DFT results

[r²SCAN] NiGe2 (nickel digermanide) [C2/m]: Bader partial charge averaged over Ni sites = -0.26 e, Bader partial charge averaged over Ge sites = 0.13 e
[HSE06] Ba3Sc2ZrO9 [P-3m1]: calculated Eg (one spin channel) = 5.79 eV